{"formula": "AlTi4N3", "sg": "P63/mmc, no. 194", "xc": "isotropic Eliashberg theory in r²SCAN", "isotropic Eliashberg Tc (r2SCAN) [K]": 0.0}
{"formula": "Nb3Te2", "sg": "I4/mmm, no. 139", "xc": "isotropic Eliashberg theory in r²SCAN", "isotropic Eliashberg Tc (r2SCAN) [K]": 1.1}
{"formula": "V2GeC", "sg": "P63/mmc, no. 194", "xc": "isotropic Eliashberg theory in r²SCAN", "isotropic Eliashberg Tc (r2SCAN) [K]": 2.0}